HSE predicts that Sr3CaO4 in Cmmm has a calculated smallest direct gap of 4.820 eV.